BiSbSe₃, two-dimensional structure by LAK (remark: doubtful) → ionization energy 5.87 eV
ordered W₀.₅Mo₀.₅S₂, two-dimensional structure, using the WMoSe₄ cell parameters by PBE0@PBE → ionization energy 6.15 eV
GeBi₂Te₄, two-dimensional structure by DFT-PBEsol (remark: doubtful) → ionization energy 4.65 eV
ZrS2, sheet, +3% biaxial strain in its plane by DFT-PBE → ionization energy 6.79 eV
ordered Sn₀.₅Si₀.₅SSe, two-dimensional structure, +3% in-plane biaxial strain by r2SCAN+D3(BJ) (remark: doubtful) → ionization energy 6.62 eV
SnGeTe2, sheet by DFT-PBEsol (remark: doubtful) → ionization energy 3.95 eV
Sn₃Se₄S₂, two-dimensional structure, uniaxial strain of +2% in the sheet plane, transverse to the shortest primitive vector, no Poisson relaxation by DFT-PBE → ionization energy 6.31 eV
molybdenum trisulphide, two-dimensional structure, +1.5% uniaxial strain along the shortest lattice vector by DFT-PBE (remark: doubtful: the cells may differ in a second way, such as a distortion that only some of them made, so their differences needn't come from the stated change) → ionization energy 6.48 eV
ordered PtS₀.₅Se₁.₅, two-dimensional structure by DFT-PBE (remark: doubtful) → ionization energy 5.96 eV
W2Mo2S5Se3, sheet, +1.2% uniaxial strain in its plane, at right angles to a shortest lattice vector by optB88-vdW (remark: doubtful) → ionization energy 5.35 eV
tungsten telluride, two-dimensional structure, -0.8% in-plane biaxial strain by PBE0@PBE → ionization energy 5.21 eV
ordered WS₁.₅Se₀.₅, two-dimensional structure, +4% in-plane biaxial strain by DFT (LDA) (remark: doubtful) → ionization energy 5.44 eV
Ge2SeTe, sheet, +2% uniaxial strain in its plane, at right angles to a shortest lattice vector by r2SCAN+rVV10 → ionization energy 4.35 eV
CdTeMoO₆, two-dimensional structure, in-plane uniaxial ε = +1.5%, ⊥ shortest lattice translation by PBE0@PBE → ionization energy 9.29 eV
ordered Hf₀.₅Zr₀.₅NI, two-dimensional structure by HSE06@PBE (remark: doubtful) → ionization energy 5.38 eV
bismuth triselenide, two-dimensional structure by DFT-r2SCAN → ionization energy 6.26 eV
ordered WSe₁.₅S₀.₅, two-dimensional structure by PW91 (remark: doubtful) → ionization energy 5.30 eV
ordered Cd₀.₇₅Zn₀.₂₅I₂, two-dimensional structure by DFT (LDA) → ionization energy 6.27 eV
SnGeSe2, sheet by DFT-HSE06 → ionization energy 5.07 eV
BiSb₃Se₆, two-dimensional structure by DFT-PBEsol → ionization energy 5.50 eV
ordered Mo₀.₂₅W₀.₇₅S₀.₅Se₁.₅, two-dimensional structure by DFT-PBE (remark: doubtful) → ionization energy 5.40 eV
TlBr, sheet, +3.2% biaxial strain in its plane by HSE06@PBE → ionization energy 6.34 eV
SnTiS₄, two-dimensional structure, -1.2% in-plane biaxial strain by DFT-r2SCAN → ionization energy 6.62 eV
potassium iodide, two-dimensional structure by HSEsol → ionization energy 6.56 eV